Calculations on a sheet of As2Te3 with PBE0@PBE yield a conduction band minimum below the vacuum level of 3.86 eV.
With DFT-r2SCAN, we obtain for Cr2Nb4C3 (P-3m1) (remark: doubtful) a density of states N(E) averaged over approximately E_F ± 0.2 eV of 0.618 states/eV per atom.
Calculations on SrCd4S5 (R-3m) (at 3 GPa) with MACE-MPA-0 (machine-learned potential) yield an average volume per atom of 21.2 A^3/atom.
Calculations on GeInSbTe₄ (R3m, #160) (on the lattice of GeBiSbTe4) with rev-vdW-DF2 (remark: doubtful) yield a density of states N(E) averaged over approximately E_F ± 0.2 eV of 0.646 states/eV per atom.
Calculations on Cu₃Al (Pmmm, #47) with SevenNet-0 (machine-learned potential) yield an average volume per atom of 12.5 A^3/atom.
With PET-MAD-S 1.6 (machine-learned potential), we obtain for Cd4SSe2Te (Pm) (-0.75% uniaxial strain along [010]) an average volume per atom of 29.4 A^3/atom.
With DFT-PBEsol, we obtain for MgCd₃Te₄ (P1, #1) (Cm order with 42% unlike pairs) a calculated band gap of 1.03 eV.
Calculations on Cd₂BeS₂Se (Imm2, #44) with HSE06@PBE yield a calculated smallest direct gap of 2.556 eV.
Calculations on a nanosheet of Mg₂H₂O₃ with PET-OMat-S+D3(BJ) (machine-learned potential) yield a lowest zone-center optical phonon frequency (negative if imaginary) of 138.8 cm^-1.
Calculations on Ge3SiO8 (P2/m) (-0.8% uniaxial strain along [001]) with GLLB-SC yield a calculated band gap of 3.81 eV.
Calculations on elpasolite Cs₂LiLaI₆ with RPBE yield a ΔE_f of -1.73 eV atom⁻¹.
Calculations on Ca₂RuNbO₆ (P4/mmm, #123) with MACE-MPA-0 (machine-learned potential) yield an average volume per atom of 12.8 A^3/atom.